GaAl3Pt4Ge4 (space group P-43m, cubic) by r2SCAN+SOC -> excess enthalpy over a mechanical mixture of F-43m PtAlGe and F-43m PtGaGe -0.328 meV/atom